First-principles data

We ran harmonic transition-state theory on r2SCAN+rVV10//rev-vdW-DF2 on the reaction OH* → H* + O* on Ru(10-15) precovered with 8.9 O per nm² (1.35 nm² cell) (remark: the same calculation in rev-vdW-DF2 missed its lab check on clean surfaces' barriers; the layer rearranges into a higher form than its reference, and a lower one may exist; the barrier may be too high, as the path starts above the reactants' lowest state; the search may have missed a lower arrangement of the layer) and found that its lg(k_rev/s⁻¹) at 300 °C, site-normalised, unit coverages is 6.2.